B1 ScAs by DFT-r2SCAN => magnetization M 0.0 μ_B/atom